Compound; Space group; System; Method; Remark; Result
Ge2TeSSe2; -; two-dimensional structure; DFT (PBE); -; "length of lattice vector a 7.360 Å; cell parameter along the b axis 12.42 Å; geometric thickness (center to center of the outermost atoms) 3.606 Å"
LiCrPBr; P3m1; (11-20) surface, 5.3 Å film; DFT (PBE); -; largest atomic spin magnetic moment 3.747 μB
(11-20) CoCu surface; P-6m2, No. 187; 8.6 Å thick; RPBE; -; magnetic moment per atom 0.82 μ_B/atom
Sn2PtS4Se2; C2/m; sheet, 1 layer; PBE+D3(BJ); -; cleavage energy Ecl 0.37 J/m2
ordered AlP0.75As0.25; Pm, No. 6; -; GFN1-xTB (tight binding); -; bulk modulus 69 GPa
(110) In2Si2O7 surface; C2/m, No. 12; 10.4 Å thick; DFT-LDA; -; computed energy gap 2.09 eV
(100) CdZn4SSe4 surface; Imm2, No. 44; 4.0 Å thick; DFT (PBEsol); -; ionization potential 5.82 eV
Ta3TiC4; Cmmm, No. 65; Ti_Ta⁰ defect (site 2 of 2), periodic cell with 32 atoms; DFT (r2SCAN); -; average DOS within approximately ±0.4 eV of the Fermi level 0.299 states/eV per atom
(001) TaSi2 surface; I4/mmm, No. 139; 8.2 Å thick; BLYP; -; D(EF) 0.401 states/eV per atom
(101) Ba3In2O6 surface; I4/mmm, No. 139; 8.2 Å thick; rev-vdW-DF2; doubtful: it includes the strain energy of another functional's geometry; surface energy γ 0.79 J/m2
MnFe2Ni3; P2/m; -; PET-OMat-S (machine-learned potential); -; atomic volume 11.4 Å3/atom
hcp Re; -; -; DFT (PBEsol); -; average DOS within approximately ±0.2 eV of the Fermi level 0.807 states/eV per atom
Hf4Zr3TiS16; P-3m1, No. 164; -; rev-vdW-DF2; doubtful: it includes the strain energy of another functional's geometry; ΔHf -1.76 eV atom⁻¹
(001) Mg2ZnO3 surface; I4/mmm, No. 139; 6.3 Å thick; DFT (PBE); -; ionization potential 4.50 eV
(111) vacancy-ordered double perovskite Cs2SnBr6 surface; Fm-3m, No. 225; 18.7 Å thick; DFT (PBEsol); -; surface energy γ 0.06 J/m2
ordered Ge0.8Si0.2; C2/m, No. 12; Si_Ge⁰ defect (site 3 of 4), 30-atom cell, Si-rich growth conditions; DFT (PBE); -; energy of formation 0.06 eV